According to r²SCAN, TaTe2 on an InGaP2 (001) substrate has an interfacial energy γ of 0.59 J/m2.
At the r²SCAN level, MoB on a diamond (110) substrate shows an interfacial energy γ of 4.04 J/m2.
According to r²SCAN, the interface between W and HfSiO4 (remark: a learned potential made the glass; this method failed a lab check: effective work function on HfO₂) has a gate electrode EWF of 4.294 eV.
According to r2SCAN+rVV10, hexagonal BeO (10-10) on top of hexagonal Ru (10-10) (remark: an idealized interface; this method failed its lab check) has an inverse areal capacitance of the interface with ions free to relax of -0.8 m²/F and a static EOT adder with relaxed ions of -0.3 Å.